{"formula": "YBiO3", "sg": "R3c", "case": "Sn on Bi's site, in the growth that favours it most", "xc": "r2SCAN with HSE06 band edges", "formation energy E_f of the defect with charge +1 for a Fermi level at the top of the valence band [eV]": -0.97}
{"formula": "hexagonal perovskite Ba3MgSb2O9", "case": "Ni-on-Mg substitution (Ni_Mg), under the most favorable growth conditions for the defect", "xc": "r2SCAN with HSE06 band edges", "formation energy E_f of the defect with charge +1 for a Fermi level at the top of the valence band [eV]": -0.93, "formation energy E_f of the defect with charge 0 for a Fermi level at the top of the valence band [eV]": 0.00, "formation energy E_f of the defect with charge -2 for a Fermi level at the top of the valence band [eV]": 8.84}
{"formula": "powellite (CaMoO4)", "case": "Nb-on-Mo substitution (Nb_Mo), under the most favorable growth conditions for the defect", "xc": "r2SCAN with HSE06 band edges", "remark": "further charges may be stable", "formation energy E_f of the defect with charge +1 for a Fermi level at the top of the valence band [eV]": 0.64, "formation energy E_f of the defect with charge 0 for a Fermi level at the top of the valence band [eV]": 1.77, "formation energy E_f of the defect with charge -1 for a Fermi level at the top of the valence band [eV]": 3.21}
{"formula": "Al2O3", "sg": "Pbcn", "case": "Ti on Al's site, in the growth that favours it most", "xc": "r2SCAN with HSE06 band edges", "formation energy E_f of the defect with charge 0 for a Fermi level at the top of the valence band [eV]": 1.14}
{"formula": "monoclinic NaZnPO4", "sg": "P2_1/c", "case": "Mn-on-Zn substitution (Mn_Zn), under the most favorable growth conditions for the defect", "xc": "r2SCAN with HSE06 band edges", "formation energy E_f of the defect with charge 0 for a Fermi level at the top of the valence band [eV]": 0.22}
{"formula": "cubic Ba4O3", "sg": "P-43m", "case": "F-on-O substitution (F_O), under the most favorable growth conditions for the defect", "xc": "r2SCAN+rVV10 with HSE06 band edges", "formation energy E_f of the defect with charge +1 for a Fermi level at the top of the valence band [eV]": -0.01, "formation energy E_f of the defect with charge 0 for a Fermi level at the top of the valence band [eV]": 0.28, "formation energy E_f of the defect with charge -2 for a Fermi level at the top of the valence band [eV]": 1.29}
{"formula": "La4Si2O7S3", "sg": "I41/amd", "case": "La vacancy, site 16h at 0 0.01 0.34, in the growth that favours it most", "xc": "r2SCAN with HSE06 band edges", "formation energy E_f of the defect with charge +2 for a Fermi level at the top of the valence band [eV]": 1.89}
{"formula": "orthorhombic Ba2SiO4", "sg": "Pnma", "case": "N on O's site, site 4c at 0.49 0.25 0.58, in the growth that favours it most", "xc": "r2SCAN with HSE06 band edges", "formation energy E_f of the defect with charge +3 for a Fermi level at the top of the valence band [eV]": -1.49, "formation energy E_f of the defect with charge +2 for a Fermi level at the top of the valence band [eV]": -1.53, "formation energy E_f of the defect with charge +1 for a Fermi level at the top of the valence band [eV]": 0.04}
{"formula": "triclinic FeSi4As4", "sg": "P1", "case": "Sn-on-As substitution (Sn_As), Wyck. 1a, frac. coords. 0.33 0.23 0.77, most defect-favoring growth limit", "xc": "r2SCAN with HSE06 band edges", "formation energy E_f of the defect with charge +1 for a Fermi level at the top of the valence band [eV]": 0.90}
{"formula": "cubic Ni2Sc2O7", "sg": "Fd-3m", "case": "Ni vacancy (V_Ni), assuming phase equilibrium with the bulk decomposition products", "xc": "r2SCAN with HSE06 band edges", "formation energy E_f of the defect with charge +4 for a Fermi level at the top of the valence band [eV]": 1.93, "formation energy E_f of the defect with charge +3 for a Fermi level at the top of the valence band [eV]": 2.75}
{"formula": "1:2 ordered perovskite Ba3MgNb2O9", "case": "F-on-O substitution (F_O), 6i site, fractional coordinates 0.17, 0.83, 0.67, growth regime where this defect forms most readily", "xc": "r2SCAN with HSE06 band edges", "remark": "further charges may be stable", "formation energy E_f of the defect with charge 0 for a Fermi level at the top of the valence band [eV]": 0.54}
{"formula": "chalcopyrite ZnSiAs2", "sg": "I-42d", "case": "native Si interstitial (Si_i), under the most favorable growth conditions for the defect", "xc": "r2SCAN with HSE06 band edges", "formation energy E_f of the defect with charge +4 for a Fermi level at the top of the valence band [eV]": 2.91, "formation energy E_f of the defect with charge +3 for a Fermi level at the top of the valence band [eV]": 3.07}
{"formula": "monoclinic Sr4Cu2O7", "sg": "P2_1/c", "case": "Cl-on-O substitution (Cl_O), 4e site (0.31, 0.73, 0.19), in equilibrium with the decomposition products of the host", "xc": "r2SCAN with HSE06 band edges", "remark": "further charges may be stable", "formation energy E_f of the defect with charge +1 for a Fermi level at the top of the valence band [eV]": 0.36}
{"formula": "β-V2O5", "sg": "P21/m", "case": "Ti on V's site, site 2e at 0.2 0.25 0.4, in equilibrium with the phases into which the crystal would decompose", "xc": "r2SCAN+rVV10 with HSE06 band edges", "formation energy E_f of the defect with charge +2 for a Fermi level at the top of the valence band [eV]": -0.29}
{"formula": "BaTi2O5", "sg": "Pnma", "case": "Nb on Ti's site, site 4c at 0.27 0.25 0.9, in the growth that favours it most", "xc": "r2SCAN with HSE06 band edges", "formation energy E_f of the defect with charge +1 for a Fermi level at the top of the valence band [eV]": -3.31, "formation energy E_f of the defect with charge 0 for a Fermi level at the top of the valence band [eV]": 0.68, "formation energy E_f of the defect with charge -1 for a Fermi level at the top of the valence band [eV]": 4.83}
{"formula": "MgF2", "sg": "Pbcn", "case": "Zn on Mg's site, in the growth that favours it most", "xc": "r2SCAN with HSE06 band edges", "remark": "further charges may be stable", "formation energy E_f of the defect with charge 0 for a Fermi level at the top of the valence band [eV]": 0.03}
{"formula": "orthorhombic KNb3O8", "sg": "Cmcm", "case": "native Nb interstitial (Nb_i), under the most favorable growth conditions for the defect", "xc": "r2SCAN with HSE06 band edges", "formation energy E_f of the defect with charge +4 for a Fermi level at the top of the valence band [eV]": -10.15, "formation energy E_f of the defect with charge +3 for a Fermi level at the top of the valence band [eV]": -6.88}
{"formula": "δ-SrSiO3", "case": "native Sr interstitial (Sr_i), under the most favorable growth conditions for the defect", "xc": "r2SCAN with HSE06 band edges", "remark": "further charges may be stable", "formation energy E_f of the defect with charge +1 for a Fermi level at the top of the valence band [eV]": 0.06}
{"formula": "monoclinic C12H16CaK2N12O16", "sg": "C2/m", "case": "H vacancy (V_H), 8j site at (0.18, 0.31, 0.17), in equilibrium with the host's decomposition products", "xc": "r2SCAN+rVV10 with HSE06 band edges", "formation energy E_f of the defect with charge +1 for a Fermi level at the top of the valence band [eV]": 1.54, "formation energy E_f of the defect with charge 0 for a Fermi level at the top of the valence band [eV]": 2.65, "formation energy E_f of the defect with charge -1 for a Fermi level at the top of the valence band [eV]": 4.58}
{"formula": "rhombohedral HgCdO2", "sg": "R-3m", "case": "F-on-O substitution (F_O), assuming phase equilibrium with the bulk decomposition products", "xc": "r2SCAN with HSE06 band edges", "remark": "further charges may be stable", "formation energy E_f of the defect with charge +1 for a Fermi level at the top of the valence band [eV]": -0.49}
{"formula": "tetragonal Sn2O(SO4)", "sg": "P-42_1c", "case": "In-on-Sn substitution (In_Sn), lattice site 8e (0.02, 0.29, 0.76), growth environment where the defect forms most readily", "xc": "r2SCAN with HSE06 band edges", "formation energy E_f of the defect with charge +1 for a Fermi level at the top of the valence band [eV]": -0.25}
{"formula": "orthorhombic Ca4MgSi2N6", "sg": "Fddd", "case": "Mg vacancy (V_Mg), under the most favorable growth conditions for the defect", "xc": "r2SCAN with HSE06 band edges", "formation energy E_f of the defect with charge +2 for a Fermi level at the top of the valence band [eV]": 3.39}
{"formula": "bismite (Bi2O3)", "case": "native Bi interstitial (Bi_i), under the most favorable growth conditions for the defect", "xc": "r2SCAN with HSE06 band edges", "formation energy E_f of the defect with charge +2 for a Fermi level at the top of the valence band [eV]": 0.39}
{"formula": "hexagonal Ca(OH)Cl", "sg": "P6_3mc", "case": "Mn-on-Ca substitution (Mn_Ca), under the most favorable growth conditions for the defect", "xc": "r2SCAN with HSE06 band edges", "formation energy E_f of the defect with charge 0 for a Fermi level at the top of the valence band [eV]": 0.34}
{"formula": "MnAlSi", "sg": "I4mm", "case": "As on Si's site, in the growth that favours it most", "xc": "r2SCAN with HSE06 band edges", "remark": "further charges may be stable", "formation energy E_f of the defect with charge +1 for a Fermi level at the top of the valence band [eV]": 0.76}
{"formula": "monoclinic BaHf2O5", "sg": "C2/m", "case": "native Ba interstitial (Ba_i), under the most favorable growth conditions for the defect", "xc": "r2SCAN with HSE06 band edges", "remark": "further charges may be stable", "formation energy E_f of the defect with charge +2 for a Fermi level at the top of the valence band [eV]": -4.66}
{"formula": "tetragonal Sc2WO6", "sg": "P4_2/mnm", "case": "Mn-on-Sc substitution (Mn_Sc), under the most favorable growth conditions for the defect", "xc": "r2SCAN with HSE06 band edges", "remark": "further charges may be stable", "formation energy E_f of the defect with charge 0 for a Fermi level at the top of the valence band [eV]": 0.39}
{"formula": "tetragonal Ba2CaWO6", "sg": "I4/m", "case": "Nb-on-W substitution (Nb_W), under the most favorable growth conditions for the defect", "xc": "r2SCAN with HSE06 band edges", "remark": "further charges may be stable", "formation energy E_f of the defect with charge -1 for a Fermi level at the top of the valence band [eV]": 2.02}
{"formula": "CaO", "case": "Mg-on-Ca substitution (Mg_Ca), under the most favorable growth conditions for the defect", "xc": "r2SCAN with HSE06 band edges", "formation energy E_f of the defect with charge +1 for a Fermi level at the top of the valence band [eV]": 0.47}
{"formula": "Y3ONS2", "sg": "C2/m", "case": "S on O's site, in the growth that favours it most", "xc": "r2SCAN with HSE06 band edges", "formation energy E_f of the defect with charge +1 for a Fermi level at the top of the valence band [eV]": 0.91, "formation energy E_f of the defect with charge 0 for a Fermi level at the top of the valence band [eV]": 1.54}
{"formula": "rhombohedral Ba2MgC6O6N6", "sg": "R-3", "case": "antisite O on the N sublattice (O_N), assuming phase equilibrium with the bulk decomposition products", "xc": "r2SCAN with HSE06 band edges", "remark": "further charges may be stable", "formation energy E_f of the defect with charge +1 for a Fermi level at the top of the valence band [eV]": -1.23}
{"formula": "monoclinic GeTa2O6", "sg": "Cc", "case": "native Ta interstitial (Ta_i), under the most favorable growth conditions for the defect", "xc": "r2SCAN with HSE06 band edges", "remark": "further charges may be stable", "formation energy E_f of the defect with charge +4 for a Fermi level at the top of the valence band [eV]": -2.65, "formation energy E_f of the defect with charge +3 for a Fermi level at the top of the valence band [eV]": -0.69, "formation energy E_f of the defect with charge +2 for a Fermi level at the top of the valence band [eV]": 1.62}